Computed values

Compound & Space group & Case & Method & Remark & Result \\
\hline
Mg2Cd3S3Se2 & No. 44 & - & AM05 & - & volume 25.7 Å³/atom \\
LaZr2Ir2 & No. 139 & neutral V_Zr defect, supercell size: 25 atoms & r²SCAN & - & density of states within about 0.4 eV of the Fermi level 0.802 states/eV per atom \\
BeCu2SnS4 & No. 5 & - & r²SCAN & - & volume 18.4 Å³/atom \\
Y4SnSbSe2 & No. 10 & - & PET-OMat-S (machine-learned potential) & - & shear modulus (Hill average) 33.65 GPa; Young's modulus (Hill average) 85.19 GPa; Poisson's ratio (Hill average) 0.266; longitudinal speed of sound in a polycrystal 4.280 km/s; transverse speed of sound in a polycrystal 2.418 km/s; elastic Debye temperature 266.2 K \\
Mg3WRh4 & No. 139 & (100) face, 8.7 Å thick film & HSE & doubtful: it includes the strain energy of another functional's geometry & surface energy 1.93 J/m2 \\
ordered Sn0.5Ge0.25Si0.25 & No. 122 & (110) face, H-passivated thin film, t = 4.3 Å & r2SCAN+rVV10+SOC & - & calculated band gap 1.97 eV \\
NiSi2 & Fm-3m & Re substituting for Si, 1 in 32 & r²SCAN & - & lattice constant a 5.388 Å; mean distance from the doped site to its 4 nearest neighbours 2.533 Å; change in volume per atom 0.442 % \\
PtAu2 & No. 164 & (10-11) face, 11.6 Å thick film & r²SCAN & - & mean distance to the nearest neighbour 2.768 Å; distance between the film's outermost nuclei 10.86 Å; shortest distance between two atoms 2.706 Å \\
Ta4Al2CN & No. 164 & S_N defect, 1 of 4 replaced & HSE & - & substitution energy 2.89 eV \\
InGa5Al2N8 & No. 115 & S_N defect (next to 1 Al and 3 Ga), 1 of 16 replaced & HSE & doubtful: the cell isn't fully relaxed & substitution energy 2.09 eV \\
Au6Ag2Zn3 & No. 12 & (100) face, 4.6 Å thick film & SG4 & doubtful: it includes the strain energy of another functional's geometry & surface energy 1.19 J/m2 \\
Ba2HfZrO6 & No. 225 & K_Ba defect, 1 of 8 replaced & GGA-PBEsol & - & calculated widest gap near the Fermi level 3.454 eV; calculated gap between filled and empty levels 0.000 eV \\